{"compound": "TaBe3", "space_group": "#166", "method": "r2SCAN meta-GGA", "percent change in lattice parameter a per 1% change in volume": 0.34, "relative change in cell parameter c (%) for a relative volume change of 1%": 0.33}
{"compound": "CuMgGe2O6", "space_group": "C2/c", "method": "r2SCAN meta-GGA", "percent change in lattice parameter a per 1% change in volume": 0.41, "per cent change in b-axis length for a unit-cell volume change of 1 per cent": 0.36, "relative change in cell parameter c (%) for a relative volume change of 1%": 0.39}
{"compound": "α-trizinc divanadate", "method": "r2SCAN meta-GGA", "percent change in lattice parameter a per 1% change in volume": 0.44, "per cent change in b-axis length for a unit-cell volume change of 1 per cent": 0.32, "relative change in cell parameter c (%) for a relative volume change of 1%": 0.24}
{"compound": "La2Ni3", "space_group": "#64", "method": "r2SCAN meta-GGA", "percent change in lattice parameter a per 1% change in volume": 0.29, "per cent change in b-axis length for a unit-cell volume change of 1 per cent": 0.38, "relative change in cell parameter c (%) for a relative volume change of 1%": 0.33}
{"compound": "Sc2Rh4ZnGa", "space_group": "P4/mmm", "method": "r2SCAN meta-GGA", "percent change in lattice parameter a per 1% change in volume": 0.33, "relative change in cell parameter c (%) for a relative volume change of 1%": 0.34}
{"compound": "Er2Rh3Si", "space_group": "R-3m", "method": "r2SCAN meta-GGA", "percent change in lattice parameter a per 1% change in volume": 0.37, "relative change in cell parameter c (%) for a relative volume change of 1%": 0.27}
{"compound": "Ga2GeO5", "space_group": "#58", "method": "r2SCAN meta-GGA", "percent change in lattice parameter a per 1% change in volume": 0.48, "per cent change in b-axis length for a unit-cell volume change of 1 per cent": 0.34, "relative change in cell parameter c (%) for a relative volume change of 1%": 0.18}
{"compound": "Mn(BF4)2 (manganese tetrafluoroborate)", "space_group": "#62", "method": "r²SCAN+U", "percent change in lattice parameter a per 1% change in volume": 0.38, "per cent change in b-axis length for a unit-cell volume change of 1 per cent": 0.25, "relative change in cell parameter c (%) for a relative volume change of 1%": 0.36}
{"compound": "Cd2Sn2AsP3", "space_group": "C2", "method": "r²SCAN+rVV10", "percent change in lattice parameter a per 1% change in volume": 0.34, "per cent change in b-axis length for a unit-cell volume change of 1 per cent": 0.33, "relative change in cell parameter c (%) for a relative volume change of 1%": 0.32}
{"compound": "GeAs2Te4", "space_group": "#166", "method": "r²SCAN+rVV10", "percent change in lattice parameter a per 1% change in volume": 0.14, "relative change in cell parameter c (%) for a relative volume change of 1%": 0.72}
{"compound": "Y3Mg7Ru", "space_group": "P63/mmc", "method": "r2SCAN meta-GGA", "percent change in lattice parameter a per 1% change in volume": 0.35, "relative change in cell parameter c (%) for a relative volume change of 1%": 0.30}
{"compound": "Bi2TiO5", "space_group": "#36", "method": "r2SCAN meta-GGA", "percent change in lattice parameter a per 1% change in volume": 0.25, "per cent change in b-axis length for a unit-cell volume change of 1 per cent": 0.30, "relative change in cell parameter c (%) for a relative volume change of 1%": 0.45}
{"compound": "SnVO2", "space_group": "C2/m", "method": "r²SCAN+U", "percent change in lattice parameter a per 1% change in volume": 0.42, "per cent change in b-axis length for a unit-cell volume change of 1 per cent": 0.31, "relative change in cell parameter c (%) for a relative volume change of 1%": 0.26}
{"compound": "Ag2HgGeO4", "space_group": "#42", "method": "r2SCAN meta-GGA", "percent change in lattice parameter a per 1% change in volume": 0.75, "per cent change in b-axis length for a unit-cell volume change of 1 per cent": 0.21, "relative change in cell parameter c (%) for a relative volume change of 1%": 0.03}
{"compound": "Be2Sn2As3P", "space_group": "#5", "method": "r2SCAN meta-GGA", "percent change in lattice parameter a per 1% change in volume": 0.34, "per cent change in b-axis length for a unit-cell volume change of 1 per cent": 0.32, "relative change in cell parameter c (%) for a relative volume change of 1%": 0.33}
{"compound": "Rb2TeSe2", "space_group": "#36", "method": "r²SCAN+rVV10", "percent change in lattice parameter a per 1% change in volume": 0.29, "per cent change in b-axis length for a unit-cell volume change of 1 per cent": 0.35, "relative change in cell parameter c (%) for a relative volume change of 1%": 0.37}
{"compound": "perovskite holmium scandium oxide", "method": "r2SCAN meta-GGA", "percent change in lattice parameter a per 1% change in volume": 0.20, "per cent change in b-axis length for a unit-cell volume change of 1 per cent": 0.50, "relative change in cell parameter c (%) for a relative volume change of 1%": 0.30}
{"compound": "CoNiSi", "space_group": "#62", "method": "r2SCAN meta-GGA", "percent change in lattice parameter a per 1% change in volume": 0.44, "per cent change in b-axis length for a unit-cell volume change of 1 per cent": 0.27, "relative change in cell parameter c (%) for a relative volume change of 1%": 0.28}
{"compound": "BaCaCrF7", "space_group": "#13", "method": "r²SCAN+U", "percent change in lattice parameter a per 1% change in volume": 0.34, "per cent change in b-axis length for a unit-cell volume change of 1 per cent": 0.40, "relative change in cell parameter c (%) for a relative volume change of 1%": 0.26}
{"compound": "Zr5Te4", "space_group": "#87", "method": "r2SCAN meta-GGA", "percent change in lattice parameter a per 1% change in volume": 0.34, "relative change in cell parameter c (%) for a relative volume change of 1%": 0.33}
{"compound": "Sr5Sb3", "space_group": "P63/mcm", "method": "r²SCAN+rVV10", "percent change in lattice parameter a per 1% change in volume": 0.21, "relative change in cell parameter c (%) for a relative volume change of 1%": 0.58}
{"compound": "AgZn2AlTe4", "space_group": "#121", "method": "r²SCAN+rVV10", "percent change in lattice parameter a per 1% change in volume": 0.34, "relative change in cell parameter c (%) for a relative volume change of 1%": 0.32}
{"compound": "YAl", "space_group": "#63", "method": "r2SCAN meta-GGA", "percent change in lattice parameter a per 1% change in volume": 0.51, "per cent change in b-axis length for a unit-cell volume change of 1 per cent": 0.24, "relative change in cell parameter c (%) for a relative volume change of 1%": 0.25}
{"compound": "3R-copper indium oxide", "method": "r2SCAN meta-GGA", "percent change in lattice parameter a per 1% change in volume": 0.45, "relative change in cell parameter c (%) for a relative volume change of 1%": 0.10}